Computed values

N on O's site with added H near the interface of amorphous Al2O3 on β-Ga2O3(-201), 3.3 Å into the β-Ga2O3 from interface 1 by HSE06 (remark: one site in one model; a metastable level; the passivant doesn't stay bonded at the defect; this method missed its lab check) -> transition level above valence band of β-Ga2O3 (+2/+1) 1.67 eV, transition level above valence band of β-Ga2O3 (+1/0) 0.82 eV
an extra Ni atom in amorphous As2Se3, charge +3, Fermi level at mid-gap, mean over cells' lowest sites by r2SCAN+rVV10 on r2SCAN geometries (remark: not checked against measurements; a learned potential made the glass; charge or spin leaves the guest in some cells; the guest binds to a flaw of the glass in some cells) -> solution energy (against bulk Ni) 1.62 eV, solution energy (against a free Ni atom) -3.23 eV
a-InGaO (In:Ga = 1:1), In atom (neighbours O at 2.11, 2.11, 2.13, 2.17, 2.27 and 2.37 Å; nearest metal In at 3.16 Å; 4.71 Å from the defect) at an O vacancy holding one H (charge 0; as H on metal; the missing O was bonded to 2 In and 1 Ga; nearest metals Ga at 2.0 Å, In at 2.0 Å, In at 2.1 Å, In at 3.7 Å and Ga at 3.7 Å) by HSE06 on r2SCAN geometries (remark: not checked against measurements; a learned potential made the glass; it may ionize in a larger cell; this method's Ga and In couplings were 30 to 70% too small in two measured radicals; the isotropic part lacks core polarization; this form is never the stable one in HSE06) -> isotropic ¹¹⁵In hyperfine coupling 148 MHz, principal ¹¹⁵In hyperfine value (smallest in size) 145 MHz, principal ¹¹⁵In hyperfine value (middle in size) 146 MHz, principal ¹¹⁵In hyperfine value (largest in size) 152 MHz
A-La2O3, Ge–Si complex (Ge_La–Si_La), charge +1, spin 1/2, about C1 symmetry, nucleus: La with 7 O at 2.33 to 2.76 Å, 3.44 Å from the atom with the most spin, mean of 2 alike by HSE06 (remark: this charge is never the stable one) -> net spin on the atom (in its Voronoi cell) 0.002 electrons, net f spin on the atom (in its PAW sphere) 0.001 electrons
cyclo[CH2CH2CH2CH2CH2] adsorbed on Ir(100) by r2SCAN+rVV10//rev-vdW-DF2 (remark: the same calculation in rev-vdW-DF2 missed its lab check on binding energies) -> harmonic free energy of adsorption at 10 Pa (200 °C) 0.28 eV, harmonic free energy of adsorption at 10 Pa (300 °C) 0.52 eV, harmonic free energy of adsorption at 10 Pa (400 °C) 0.77 eV
2H-AlN, B–H complex (B_Al–H_i), charge 0, spin 1/2, about Cs symmetry, nucleus: Al with 4 N at 1.87 to 1.93 Å, 3.1 Å from the atom with the most spin, mean of 2 alike by PBEsol on HSE06 geometries (remark: this charge is never the stable one) -> quadrupole coupling eQVzz/h of ²⁷Al 2.94 MHz, net spin on the atom (in its Voronoi cell) 0.012 electrons
amorphous SiO2 with 4.1 OH per nm², reaction O-H* + O-SiH2Me* → (O)2SiHMe* + H2 (later ligand exchange; following O-H* + SiH3Me → O-SiH2Me* + H2; the grafted Si is bonded to one O of the surface), 1.45 nm² cell by HSE06-D3(BJ)//r2SCAN+rVV10 (remark: not checked against measurements; one patch of a glass that a learned potential made) -> reaction energy (to the separated products) -0.58 eV, reaction energy (to the adsorbed products, before desorption) -0.65 eV, desorption energy of the gaseous product 0.07 eV
GaN [P63mc], ordered alloy with Sc on 1 of 8 Ga sites, wurtzite structure, neutral Ga7ScN8 cell of symmetry P3m1, in tension along [0001], other stresses relaxed by RPBE (remark: not checked against measurements; earlier instabilities weren't tested) -> ideal tensile strength (first peak of the true stress) 23.1 GPa, engineering tensile strain at the peak stress 12.5 %, change in the ideal tensile strength from the pure host's -11.6 %
Ni replacing Cu at the (211) twin in θ-phase CuAl2, 1.36 solute atoms per nm² by r²SCAN (remark: may include another fault beside the boundary) -> shortest Ni-Al distance 2.40 Å, shortest Ni-Cu distance 2.44 Å, Bader charge of the Ni solute -3.18 e, expansion normal to the boundary, relative to the clean one -0.03 Å
bare Ta(110), ordered monolayer of the carboxylic acid C8H8O2 (R-COOH → RCOO* + ½ H2, R = benzyl), 4.35 molecules per nm², 2 per cell by rev-vdW-DF2 (remark: not checked against measurements; a carboxylate has bent over, and binds through its carbon too) -> reaction energy per molecule (from the uncoated surface and the gas, negative if favourable) -3.63 eV, reaction energy per area (from the uncoated surface and the gas, negative if favourable) -15.8 eV/nm²
4H-SiC [P63mc], P on C's site next to interstitial O, 4H polytype, charge 0, spin 1/2, on the quasi-cubic site of C, about C1 symmetry, nucleus: Si with 4 C at 1.88 to 1.90 Å, 2.69 Å from the atom with the most spin by HSE06 (remark: this charge is never the stable one; probably depends on the cell's size; sensitive to the k-mesh; rough, as it's sensitive to the k-mesh; the isotropic part lacks core polarization) -> isotropic ²⁹Si hyperfine coupling a -29.0 MHz, axial ²⁹Si hyperfine coupling b (A∥ = a + 2b) -1.50 MHz
Al(Me-amd)(CH3) adsorbed on Al-terminated NiAl(100), Me-amd: N,N'-dimethylacetamidinate by RPBE//rev-vdW-DF2 (remark: the same calculation in rev-vdW-DF2 missed its lab check) -> formation energy (against Al(s), CH4(g), NH3(g) and H2(g)) 3.77 eV
HfSiO4 [I4_1/amd, tetragonal], Bi atom occupying a Hf lattice site (Bi_Hf), net spin 1 μB at charge 0 and 0 μB at charge -1 by HISS + one-dimensional multiphonon theory with HSE06 coupling (remark: other routes probably dominate; such values missed their lab check badly, and real capture can be far faster) -> direct multiphonon capture cross-section at 300 K (hole capture at charge -1) 1.1e-22 cm²
monoclinic Ga2O3, Cl–Li complex (Cl_O–Li_Ga), charge +1, spin 1, on the Ga site with 4 O at a mean 1.84 Å and the O site with 3 Ga at a mean 1.91 Å, about Cs symmetry, nucleus: O with 3 Ga at 1.86 to 2.04 Å, 2.4 Å from the atom with the most spin, mean of 2 alike by DD-PBE0 on HSE06 geometries -> isotropic ¹⁷O hyperfine coupling a -22.3 MHz, axial ¹⁷O hyperfine coupling b (A∥ = a + 2b) -14.9 MHz, quadrupole coupling eQVzz/h of ¹⁷O 2.54 MHz, net spin on the atom (in its Voronoi cell) 0.170 electrons
clean (110) surface of molybdenum, Ru atom (bonded to 5 C, and to 4 Mo of the surface) of intact adsorbed (benzene)(1,3-cyclohexadiene)ruthenium, coverage 0.89 per nm² by RPBE ΔSCF on r2SCAN+rVV10 geometries (remark: its lab check passed, but had no case like this; partly dissociated, with a bond stretched by over 18%; its calibration, in a metal, may not carry over; less sure for a transition metal in a compound) -> core-level Ru 3d5/2 binding energy (from the Fermi level, calibrated to one measured line) 279.62 eV
cubic Y2O3 [Ia-3, cubic], Zr–O complex (Zr_Y–O_i), charge -2, C1 symmetry by PBEsol at r2SCAN's lattice -> bond length O-Zr (at the defect) 2.068 Å
a-InGaO (In:Ga = 2:1), O atom (bonded to 2 In and 2 Ga; 2.91 Å from the defect) at an O vacancy holding two H (charge 0; as two H on metals; the missing O was bonded to 1 In and 2 Ga; nearest metals Ga at 1.9 Å, Ga at 2.0 Å, In at 2.5 Å, In at 3.1 Å and In at 3.3 Å) by HSE06 on r2SCAN geometries (remark: such values missed their lab check; a learned potential made the glass) -> quadrupole coupling C_Q of ¹⁷O 1.28 MHz
diffusion of the pair of substitutional P and a vacancy on Si sites along the (112)[1-10] symmetric tilt grain boundary in C11b WSi2 by RPBE (remark: not checked against measurements) -> segregation energy from the same defect in bulk WSi2 (negative if bound) -1.80 eV
clean (111) surface of aluminum, C atom (in C8H13Pt; bonded to 3 H and C) of the adsorbed product of the step Pt(MeCp)Me3 → Pt(MeCp)Me2* + Me*, coverage 0.91 per nm² by RPBE ΔSCF on r2SCAN+rVV10 geometries (remark: not checked against measurements; the product may have lower forms; the hole is probably overscreened in this small cell; a charge-transfer final state, so the main line may lie higher) -> core-level C 1s binding-energy shift (relative to C bonded to 3 H and C in gaseous Pt(MeCp)Me3, after adding the adsorbate-free surface's work function) -1.13 eV
acid ionization [Ge(C2O4)2(H2O)2](aq) ⇌ H⁺(aq) + [Ge(C2O4)2(OH)(H2O)]⁻(aq), ligand, in any protonation state: oxalate by LC-ωPBE-D3(BJ)/SMD//B3LYP-D4 with no outer waters and a literature proton hydration energy (remark: the same calculation in ωB97M-V/SMD missed its lab check; the method's mean absolute error on like measurements is 4.1 log units) -> pKa at 25 °C -7.6
Ti monomer on W(211) by transition-state theory on r2SCAN+rVV10 with PBEsol's prefactor (remark: this method missed its lab check on barriers; the program warned about an electronic state; the slab's magnetism may be an artefact) -> rate per path of hopping in the easiest direction (25 °C) 1400 s⁻¹, rate per path of hopping in the easiest direction (100 °C) 110000 s⁻¹, rate per path of hopping in the easiest direction (250 °C) 1.6e+07 s⁻¹, rate per path of hopping in the easiest direction (400 °C) 2.5e+08 s⁻¹
amorphous Al2O3 with 7.2 OH per nm², surface Al atom (bonded to 4 O, and to N of the adsorbate; 1.8 Å below the adsorbate-free surface's top heavy atom) beside intact adsorbed Zr(NMe2)4, coverage 0.45 per nm² by PBEsol ΔSCF on r2SCAN+rVV10 geometries (remark: its lab check passed, but had no case like this; one small patch, and a learned potential made the glass; the surface is metastable, as it has a lower form; its calibration, in a metal, may not carry over; at best metastable, as a reacted form is lower) -> core-level Al 2p3/2 binding energy (from the vacuum level of the adsorbate-free surface, calibrated to one measured line) 79.10 eV
4H-SiC (space group P6₃mc) in which V replaces 6.25% of the Si atoms (3.0×10²¹ cm⁻³), periodic array of neutral dopants, site beside 4 C (quasi-cubic), at the undoped r2SCAN lattice, no spin-orbit coupling by LAK on r2SCAN geometries (remark: not checked against measurements) -> share of the conduction band edge on V 28 %, spin splitting of the conduction band edge (minority minus majority) -0.016 eV
gas-phase ion-pair formation e⁻ + ZrCl3(hmds) → ZrCl3⁻ + hmds⁺ (rearranged) + e⁻, hmds: bis(trimethylsilyl)amido by B2GP-PLYP-D3(BJ)//ωB97X-D3(BJ) (remark: not checked against measurements; a ground state's spin is unsure; spin-contaminated) -> thermochemical threshold energy at 0 K 9.17 eV
a-In–Ga–Zn–O with cation ratio In:Ga:Zn = 2:1:1, O atom (neighbours Zn at 1.96 Å (which has 4 O), In at 2.09 Å (5 O), In at 2.11 Å (7 O); 2.72 Å from the defect) at interstitial H (charge -1; as H on metal; nearest metals In at 1.8 Å, In at 1.9 Å, Zn at 2.7 Å, Zn at 3.0 Å and In at 3.2 Å) by r2SCAN ΔSCF (remark: not checked against measurements; a learned potential made the glass; usually not the lowest form at this charge; without the cell's charged background, about 0.2 eV higher per unit of positive charge) -> core-level O 1s binding-energy shift (relative to its element's mean in the defect-free film) -0.96 eV
Al3Sc [Pm-3m, cubic], Sc-site Fe at the (111) superlattice intrinsic stacking fault, with a shift of 1/3[-1-12] by PBEsol on r2SCAN geometries (remark: not checked against measurements; the reference site may not be converged) -> segregation energy (on the site nearest the fault plane, negative if bound) -0.331 eV, segregation energy (on the site near the fault that is lowest in r2SCAN, but not in this method, negative if bound) -0.298 eV
wurtzite ZnO [P6_3mc, hexagonal], Te atom occupying an O lattice site (Te_O), net spin 1 μB at charge +1 and 0 μB at charge 0 by HSE06 (remark: such values missed their lab check) -> relaxation energy (charge +1, from the geometry of charge 0) 0.59 eV, Huang Rhys factor (charge +1, from the geometry of charge 0) 20, effective phonon energy (charge +1, along the +1/0 configuration coordinate) 22 meV, relaxation energy (charge 0, from the geometry of charge +1) 0.63 eV, Huang Rhys factor (charge 0, from the geometry of charge +1) 21, effective phonon energy (charge 0, along the +1/0 configuration coordinate) 23 meV
diffusion of the pair of substitutional B and a vacancy on Si sites along the coincidence interface of tetragonal MoSi2(110) with N-terminated TiN(111), matched at 4:9 surface cells, rotated by 0.1°, TiN strained by 0.9% and 0.6% by r²SCAN (remark: this method missed its lab check; an idealized interface) -> migration barrier (along [-111]) 1.84 eV, migration barrier (in the plane, perpendicular to [-111]) 1.84 eV, migration barrier in the easiest direction minus the bulk's 1.22 eV, migration barrier in the easiest direction minus the bulk's, plus the segregation energy -0.96 eV
diamond(100)-(2×1), with one H on each dimer atom, after replacing 11.9 H per nm² by Cl, 1.01 nm² cell by r2SCAN+rVV10 -> mean Bader charge before the modification (surface C bonded to 1 Cl of the added atoms) 0.01 e, mean Bader charge after the modification (surface C bonded to 1 Cl of the added atoms) 0.13 e, mean length of the intact back bonds to C before the modification (surface C bonded to 1 Cl of the added atoms) 1.566 Å, mean length of the intact back bonds to C after the modification (surface C bonded to 1 Cl of the added atoms) 1.574 Å
monoclinic ZrO2, Al–C complex (Al_Zr–C_O), charge +2, spin 1/2, on the O site with 3 Zr at a mean 2.09 Å, about C1 symmetry, nucleus: O with 1 Al at 1.88 Å and 3 Zr at 2.19 to 2.30 Å, 2.72 Å from the atom with the most spin by r2SCAN on HSE06 geometries (remark: in a test radical the isotropic part was over 25% off the all-electron value) -> isotropic ¹⁷O hyperfine coupling a -8.81 MHz, axial ¹⁷O hyperfine coupling b (A∥ = a + 2b) -2.44 MHz
Cr adatom on a freestanding InSe monolayer by r2SCAN+rVV10 (remark: such values missed their lab check) -> transition level above valence band (0/-1) 2.28 eV, transition level below conduction band (0/-1) -0.21 eV, transition level relative to the vacuum level (0/-1) -3.99 eV
a-In–Ga–Zn–O with cation ratio In:Ga:Zn = 1:4:1, O atom (neighbours Ga at 1.93 Å (which has 4 O), Zn at 1.97 Å (4 O), In at 2.24 Å (5 O), In at 2.25 Å (4 O); 2.79 Å from the defect) at an O vacancy (charge 0; the missing O was bonded to 1 In and 2 Ga; nearest metals In at 1.1 Å, Ga at 1.5 Å, Ga at 3.2 Å, Ga at 3.3 Å and Ga at 3.4 Å), 1 eV broadening, energy scale calibrated to ZnO's measured peak by LAK with a full core hole on r2SCAN geometries (remark: such values missed their lab check; a learned potential made the glass; includes a lasting rearrangement of the glass) -> onset of the O K-edge absorption (where the cross-section reaches 0.25 Mb) 531.79 eV, centroid of the O K-edge absorption (over 528 to 548 eV) 538.53 eV, peak energy of the O K-edge absorption (1st of 4 peaks) 533.0 eV, peak energy of the O K-edge absorption (2nd of 4 peaks) 534.4 eV, peak energy of the O K-edge absorption (3rd of 4 peaks) 538.1 eV, peak energy of the O K-edge absorption (4th of 4 peaks) 541.5 eV